DFT results

Compound  Space group  Theory  Result
Ti2MoGa  #123  r²SCAN  mean Bader charge (Ti) 1.13 e; mean Bader charge (Mo) -1.16 e; mean Bader charge (Ga) -1.09 e
EuHfF7  #4  r²SCAN  field gradient Vzz (Hf) 4.51 ×10²¹ V/m²; field gradient's asymmetry (Hf) 0.73; quadrupole coupling size (Hf) 367 MHz; highest NQR line (Hf) 74.2 MHz
La2Pt4SnGe3  #115  r²SCAN  density 11.4 g/cm³
RbAgSe  #194  r²SCAN+rVV10  bulk modulus 34 GPa